Compound & Symmetry & Method & Width of the energy range where the principal components of Re ε differ in sign [eV] & ⟨ε$_2$^inter⟩ (800–2500 nm) \\
\hline
CaMg$_2$Rh & Pnma, no. 62 & r2SCAN meta-GGA & 0.00 & 37 \\
Ba2Zn4Al3Sn & P-4m2 & r2SCAN meta-GGA & 0.00 & 23 \\
La2PtAgGe4 & Amm2 & r2SCAN meta-GGA & 0.00 & 40 \\
Ba$_2$Pd$_2$Zn$_3$ & C2/m, no. 12 & r2SCAN meta-GGA & 0.00 & 35 \\